ZrS$_{2}$ (zirconium disulfide) (P6$_{3}$mc), Hf$_{\mathrm{Zr}}$ defect, site fraction 1/8
functional: DFT-LDA
remark: doubtful: it includes the strain energy of another functional's geometry
substitutional energy: 0.00 eV

Pt$_{3}$Ti$_{2}$ZrSi$_{3}$ (P3m1), Al$_{\mathrm{Si}}$ defect (site 1 of 3), site fraction 1/12
functional: BEEF-vdW
substitutional energy: 0.55 eV

Ir$_{3}$Sc$_{5}$ (P-1), Hf$_{\mathrm{Sc}}$ defect (site 2 of 3), site fraction 1/20
functional: r2SCAN meta-GGA
substitutional energy: 0.21 eV

PdSrP (I4$_{1}$md), B$_{\mathrm{P}}$ defect, site fraction 1/10
functional: DFT (PBEsol)
substitutional energy: 2.67 eV

CrW$_{3}$B$_{4}$ (P1), Se$_{\mathrm{B}}$ defect (site 4 of 4), site fraction 1/16
functional: DFT-LDA
remark: doubtful: it includes the strain energy of another functional's geometry
substitutional energy: 5.41 eV

PtNb$_{7}$ (R-3m), Pd$_{\mathrm{Pt}}$ defect, site fraction 1/4
functional: r2SCAN+SOC
remark: doubtful: it includes the strain energy of another functional's geometry
substitutional energy: 1.06 eV

ZnGePAs (Cc), Se substituting for P, 1 in 8
functional: r2SCAN+D3(BJ)-ATM+SOC
remark: doubtful: it includes the strain energy of another functional's geometry
substitutional energy: 0.64 eV

WTi$_{7}$C$_{6}$N$_{2}$ (Pm), Pb$_{\mathrm{Ti}}$ defect (site 1 of 7), site fraction 1/14
functional: r2SCAN+rVV10
substitutional energy: 9.40 eV

stannite Cu2CdSnS4 (I-42m), Si substituting for Sn, 1 in 4
functional: MS1
remark: doubtful: it includes the strain energy of another functional's geometry
substitutional energy: -0.71 eV

Co5Ag3 (P1), Mg substituting for Ag (next to 6 Ag and 6 Co), 1 in 12
functional: optPBE-vdW
remark: doubtful: it includes the strain energy of another functional's geometry
substitutional energy: -1.08 eV

Zn$_{3}$Ir$_{4}$Si (I4/mmm), Cu$_{\mathrm{Zn}}$ defect (14-fold site), site fraction 1/12
functional: SOGGA
remark: doubtful: it includes the strain energy of another functional's geometry
substitutional energy: 0.90 eV

Ir$_{4}$MnV$_{3}$ (Cmmm), Ru$_{\mathrm{Ir}}$ defect (site 2 of 2), site fraction 1/16
functional: DFT (PBEsol)
substitutional energy: 0.57 eV

GaAuSe$_{2}$ (P4$_{2}$/m), P$_{\mathrm{Se}}$ defect, site fraction 1/16
functional: SevenNet-0 (machine-learned potential)
substitutional energy: 0.74 eV

Ag$_{2}$AsS$_{3}$ (Cm), Cl$_{\mathrm{S}}$ defect (next to 2 Ag and 2 As), site fraction 1/15
functional: HSE06 hybrid DFT
remark: doubtful: the cell isn't fully relaxed
substitutional energy: -1.47 eV

Al$_{8}$Cu$_{2}$IrRu (C222), Zn$_{\mathrm{Al}}$ defect (next to 11 Al, 2 Cu, 1 Ir and 1 Ru), site fraction 1/24
functional: PET-OMat-S (machine-learned potential)
substitutional energy: 0.49 eV

pyrite-type GeN2 (Pa-3), Cd substituting for Ge, 1 in 8
functional: HSE06 hybrid DFT
remark: doubtful: it includes the strain energy of another functional's geometry
substitutional energy: 4.84 eV

B₂BaMgO₅ (C2), substitutional La impurity at the Ba site, 1/6 substitution
functional: PET-OMat-S (machine-learned potential)
substitutional energy: -0.68 eV

Cu$_{5}$Sc (P6/mmm), Zn$_{\mathrm{Cu}}$ defect (6-fold site), site fraction 1/30
functional: PET-MAD-S 1.6 (machine-learned potential)
substitutional energy: -0.20 eV

velikite (SnHgCu$_{2}$S$_{4}$), Ti$_{\mathrm{Sn}}$ defect, site fraction 1/4
functional: HSE06 hybrid DFT
substitutional energy: -2.45 eV

Zn$_{5}$Hf$_{4}$Sc (P4/mmm), W$_{\mathrm{Sc}}$ defect, site fraction 1/4
functional: DFT (PBEsol)
substitutional energy: 1.96 eV

SiC (P3m1), Cl substituting for C (site 2 of 5), 1 in 20
functional: MACE-MPA-0 (machine-learned potential)
remark: doubtful: the cell, or its vacuum, may be too small for this result
substitutional energy: 3.13 eV

Al$_{6}$Cu$_{2}$Ru (P-3m1), Ag$_{\mathrm{Cu}}$ defect, site fraction 1/8
functional: PET-OMAD-S (machine-learned potential)
substitutional energy: 0.31 eV

Sn$_{2}$MnBa$_{3}$O$_{9}$ (P-3m1), Pb$_{\mathrm{Sn}}$ defect, site fraction 1/4
functional: DFT (PBEsol)
substitutional energy: 2.79 eV

Ir$_{3}$ZrMg$_{2}$ (P2/m), Ti$_{\mathrm{Zr}}$ defect, site fraction 1/8
functional: DFT (PBEsol)
substitutional energy: 0.04 eV

SnSrNa$_{2}$Cl$_{6}$ (R3), Ca$_{\mathrm{Na}}$ defect (site 1 of 2), site fraction 1/8
functional: SevenNet-0 (machine-learned potential)
substitutional energy: -2.10 eV

L12 TiPd3 (Pm-3m), Ga substituting for Ti, 1 in 8
functional: OFR2
remark: doubtful: it includes the strain energy of another functional's geometry
substitutional energy: 0.26 eV

CrMo$_{3}$ (P4/mmm), W$_{\mathrm{Mo}}$ defect (14-fold site), site fraction 1/24
functional: OFR2
remark: doubtful: it includes the strain energy of another functional's geometry
substitutional energy: -0.03 eV

NiSrSi$_{3}$ (I4mm), Ge$_{\mathrm{Si}}$ defect (5-fold site), site fraction 1/27
functional: HSE06 hybrid DFT
remark: doubtful: it includes the strain energy of another functional's geometry
substitutional energy: -0.01 eV

thortveitite (scandium disilicate), Rh$_{\mathrm{Sc}}$ defect, site fraction 1/8
functional: r2SCAN meta-GGA
remark: doubtful: it includes the strain energy of another functional's geometry
substitutional energy: 8.68 eV

Ru$_{2}$CaSr$_{3}$O$_{9}$ (P2$_{1}$/c), Zr$_{\mathrm{Sr}}$ defect (site 3 of 3), site fraction 1/12
functional: MACE-MPA-0 (machine-learned potential)
remark: not the ground state
substitutional energy: -1.74 eV

skippenite (Bi$_{2}$Se$_{2}$Te), Ge$_{\mathrm{Se}}$ defect, site fraction 1/14
functional: rVV10
substitutional energy: 1.74 eV

AlSr (Cmcm), Sn$_{\mathrm{Al}}$ defect (4-fold site), site fraction 1/16
functional: r2SCAN meta-GGA
substitutional energy: -0.78 eV